## HfO8Ti2Zr (I-4, No. 82), -2.4% biaxial strain in the (001) plane
MACE-MPA-0 (machine-learned potential) results
cell volume per atom: 10.8 Å³/atom